With PBE, we obtain for InGa2AlO6 [R3] a formation energy of -2.02 eV per atom.
Calculations on PdPtFeCr [Pmm2] (+3.38% [001]/[010] shear strain) with LDA yield a net magnetic moment of 0.00 μB per atom.
Calculations on ordered PbZr0.5Ti0.5O3 [I4mm] (biaxially strained by +0.75% in the (001) plane) with PBEsol yield a lattice constant a of 5.711 Å, a lattice constant c of 8.221 Å, a density of 8.044 g/cm³, a mean distance to the nearest neighbour of 2.058 Å, a shortest distance from Zr to its first shell of neighbours of 1.953 Å and a longest distance from Zr to its first shell of neighbours of 2.296 Å.
With PBEsol, we obtain for CdAgHf2 [P4mm] (biaxially strained by -1.5% in the (001) plane) a density of states within about 0.2 eV of the Fermi level of 0.443 states/eV per atom, a mean Fermi velocity of 4.941 10⁵ m/s, an energy relative to the unstrained cell of 3.403 meV/atom and a mean in-plane stress, positive in tension of -1.405 GPa.
With MACE-MPA-0+D3(BJ) (machine-learned potential), we obtain for TiMg2GeO6 [R3] (biaxially strained by +1.2% in the (0001) plane) a volume of 10.3 Å³ per atom.
With PBEsol, we obtain for NbLiO3 [P21/c] (uniaxial [010] strain of +3%, laterally clamped) a mean distance to the nearest neighbour of 1.913 Å, a shortest distance from Li to its first shell of neighbours of 1.929 Å and a longest distance from Li to its first shell of neighbours of 2.300 Å.
Calculations on Ti2Si3C5 [P3m1] with PBE (remark: doubtful) yield a hole mass (harmonic mean over directions) of 0.894 m_e.
Calculations on Al4NPAs2 [P-42m] (at the lattice parameters of Ga4NPAs2) with PBEsol yield a mean distance to the nearest neighbour of 2.164 Å and a mean distance from the Al site to its first shell of neighbours of 2.015 Å.